Calculated properties

Task: estimate the DFT-r2SCAN result for Ga3Y (Pm-3m).
Answer: shear modulus μ 40 GPa and Young's modulus 102 GPa

Task: estimate the DFT-HSE06 result for Sr6ScGaB6O18 (R-3).
Answer: E_form -2.91 eV atom⁻¹

Task: estimate the DFT-r2SCAN result for Mg4RhGa3 (Pmm2).
Answer: total magnetic moment per atom 0.00 μB per atom

Task: estimate the Boltzmann equation in r2SCAN, with Te's mass set to 32.1 result for GaCuTeS (Cc) (temperature: 300, mass of: Te, mass: 32.1).
Answer: r2SCAN Boltzmann-transport lattice thermal conductivity κ_lat at 300 K, averaged over x, y and z, with the mass of one element artificially changed 8.81 W/mK, lattice thermal conductivity along the most conductive direction at 300 K (BTE, r2SCAN, atomic mass of one element changed) 9.60 W/mK, minimum over directions of the lattice thermal conductivity κ_l at 300 K from r2SCAN Boltzmann transport with mass substitution on one element 8.07 W/mK, ratio of κ_ph along the most conductive direction to that along the least conductive at 300 K with one element assigned a different mass (Boltzmann transport, r²SCAN meta-GGA) 1.19, isotopically pure average lattice thermal conductivity at 300 K (r2SCAN, BTE, one element's mass changed) 8.87 W/mK and mean phonon Γ/ω at 300 K (r2SCAN BTE, atomic mass of one species altered) 2.06 %